Calculated properties

Task: estimate the mBEEF result for SrAu2Ga2 (Fddd) (on the lattice of SrRh2Ga2).
Answer: electronic density of states near the Fermi level (within about 0.2 eV) 0.426 states/eV per atom